{"compound": "calcium wolframate", "space_group": "P2/c", "system": "(010)-oriented surface, film thickness 17.3 Å", "method": "revTPSS", "conduction band minimum below the vacuum level [eV]": 3.15}
{"compound": "Y4CSn2", "space_group": "I4/mmm", "system": "neutral Sn vacancy (V(Sn)), 35-atom simulation cell, with respect to the elemental phases", "method": "MACE-MPA-0 (machine-learned potential)", "formation energy [eV]": 3.02}